Computed values

| Compound | Symmetry | System | Theory | Remark | Result |
|---|---|---|---|---|---|
| AlNbZrC | P$\bar{3}$m1 | Ge$_{Al}$, site fraction 1/8 | hybrid DFT (HSE06) | - | density of states within about 0.4 eV of the Fermi level 0.289 states/eV per atom |
| Al$_{5}$PtTi | P4/mmm | neutral V$_{Al}$ (11-fold site), cell size N$_{atoms}$ = 28 | vdW-DF-cx | - | density of states within about 0.4 eV of the Fermi level 0.461 states/eV per atom |
| CsCl-type InLa | - | - | DFT (r2SCAN) | - | density of states within about 0.4 eV of the Fermi level 0.610 states/eV per atom |
| Sn$_{6}$Y$_{18}$PTe$_{11}$ | C2 | - | DFT (r2SCAN) | - | density of states within about 0.4 eV of the Fermi level 0.288 states/eV per atom |
| Ni$_{4}$RhSc | F$\bar{4}$3m | - | HSE03 | doubtful: the cells may be in different spin or electronic states, so their differences needn't come from the stated change | density of states within about 0.4 eV of the Fermi level 0.684 states/eV per atom; spin polarisation near the Fermi level -61.53 %; largest spin moment on one atom 0.746 μB |
| HfMoN2 | P-6m2 | W substituting for Hf, 25% W | hybrid DFT (HSE06) | - | density of states within about 0.4 eV of the Fermi level 0.293 states/eV per atom |
| NiAs-type SnPt | P6$_{3}$/mmc | Mn$_{Pt}$, with 25% manganese | DFT (PBEsol) | - | density of states within about 0.4 eV of the Fermi level 0.429 states/eV per atom; spin polarisation near the Fermi level -7.99 %; net spin moment of the cell 3.067 μB; largest spin moment on one atom 3.172 μB |
| Co$_{3}$Ta | I4/mmm | Mo$_{Ta}$, with 20% molybdenum | hybrid DFT (HSE06) | - | density of states within about 0.4 eV of the Fermi level 0.387 states/eV per atom; spin polarisation near the Fermi level -29.20 %; net spin moment of the cell 17.89 μB; largest spin moment on one atom 1.787 μB |
| CaSb2 | Fddd | Bi substituting for Sb (next to 4 Ca and 8 Sb), 1 in 16 | DFT (r2SCAN) | doubtful | density of states within about 0.4 eV of the Fermi level 0.281 states/eV per atom |
| Ni$_{3}$Mg$_{2}$B | R$\bar{3}$m | neutral V$_{Mg}$, cell size N$_{atoms}$ = 24 | DFT (PBEsol) | - | density of states within about 0.4 eV of the Fermi level 0.554 states/eV per atom |
| AgPdY$_{2}$ | Fm$\bar{3}$m | - | v2-sregTM | - | density of states within about 0.4 eV of the Fermi level 0.732 states/eV per atom |
| Zn$_{2}$Ag$_{10}$AsP | I4/mmm | - | r²SCAN+SOC | - | density of states within about 0.4 eV of the Fermi level 0.302 states/eV per atom; energy of mixing from Ag5ZnP and Ag5ZnAs in the P4/mmm structure 0.702 meV/atom |
| NiCoB$_{2}$ | Pm | - | mBEEF | - | density of states within about 0.4 eV of the Fermi level 0.436 states/eV per atom |
| Ga$_{3}$Y$_{10}$Sb$_{3}$ | P$\bar{6}$2m | - | DFT (PBEsol) | - | density of states within about 0.4 eV of the Fermi level 0.818 states/eV per atom |
| Mo$_{3}$W$_{2}$Nb | Cmmm | neutral V$_{W}$, cell size N$_{atoms}$ = 36 | hybrid DFT (HSE06) | - | density of states within about 0.4 eV of the Fermi level 0.448 states/eV per atom |
| NbTi$_{3}$Ge$_{8}$ | C222 | neutral Ge$_{Ti}$ (site 1 of 2), cell size N$_{atoms}$ = 24 | DFT (PBEsol) | - | density of states within about 0.4 eV of the Fermi level 0.380 states/eV per atom |